Calculated properties

alpha-Li3BN2; the Bethe-Salpeter equation (on r2SCAN's bands); Bethe-Salpeter binding energy E_b of the first singlet exciton: 0.826 eV; E(first non-dark singlet) − E(S_1): 171 meV; E(S_1) − E(T_1): 169.7 meV
cubic zinc indium selenide ZnIn2Se4 (space group Fd-3m); r2SCAN+rVV10; magnetization M: 0.00 μ_B/atom